DFT results

## IrPTe (P21/c), (001) surface, 6.0 Å film
vdW-DF-C09 results
remark: doubtful: it includes the strain energy of another functional's geometry
specific surface energy: 1.31 J/m^2

## IrTa (Pmma, orthorhombic), (100) surface, film thickness 20.6 Å
SevenNet-0 (machine-learned potential) results
specific surface energy: 1.61 J/m^2

## In3Ga2Te5 (I4/mmm), (110) surface, 6.1 Å film
r2SCAN meta-GGA results
specific surface energy: 0.14 J/m^2

## Ni₃Rh₂ (Immm, orthorhombic), (001) surface, film thickness 6.4 Å
HSE06 hybrid DFT results
remark: doubtful: it includes the strain energy of another functional's geometry
specific surface energy: 1.51 J/m^2

## SnGe₃ (R-3, rhombohedral), (11-20) surface, film thickness 10.3 Å
r2SCAN+SOC results
remark: doubtful: it includes the strain energy of another functional's geometry
specific surface energy: 0.70 J/m^2

## NiAs-type CoSb (P63/mmc), (11-20) surface, 3.8 Å film
HISS results
remark: doubtful: it includes the strain energy of another functional's geometry
specific surface energy: 0.26 J/m^2

## Pd4Al (P213), (001) surface, 13.2 Å film
HISS results
remark: doubtful: it includes the strain energy of another functional's geometry
specific surface energy: 1.55 J/m^2

## CuNi (C2/m, monoclinic), (001) surface, film thickness 11.5 Å
r2SCAN meta-GGA results
remark: doubtful: it includes the strain energy of another functional's geometry
specific surface energy: 2.26 J/m^2

## Cs2BiF6 (Fm-3m), (111) surface, 16.1 Å film
DFT-LDA results
remark: doubtful: it includes the strain energy of another functional's geometry
specific surface energy: 0.10 J/m^2

## SnMgSr (Pnma, orthorhombic), (010) surface, film thickness 4.9 Å
DFT (PBEsol) results
specific surface energy: 0.79 J/m^2

## In₄AuSb (R-3m, rhombohedral), (11-20) surface, film thickness 9.2 Å
OFR2 results
remark: doubtful: it includes the strain energy of another functional's geometry
specific surface energy: 0.50 J/m^2

## MoLu₂O₆ (I-42m, tetragonal), (101) surface, film thickness 11.6 Å
DFT (PBEsol) results
specific surface energy: 0.86 J/m^2

## RuRb₂I₆ (Fm-3m, cubic), (111) surface, film thickness 19.1 Å
r2SCAN meta-GGA results
specific surface energy: 0.06 J/m^2

## Al₂GaCa₂ (C2/m, monoclinic), (010) surface, film thickness 8.9 Å
r2SCAN meta-GGA results
specific surface energy: 0.94 J/m^2

## SnGaAu₃ (P2₁/m, monoclinic), (001) surface, film thickness 8.6 Å
AM05 results
remark: doubtful: it includes the strain energy of another functional's geometry
specific surface energy: 0.89 J/m^2

## Ni₂TiHf (P2₁/m, monoclinic), (010) surface, film thickness 4.0 Å
r2SCAN+rVV10 results
specific surface energy: 2.43 J/m^2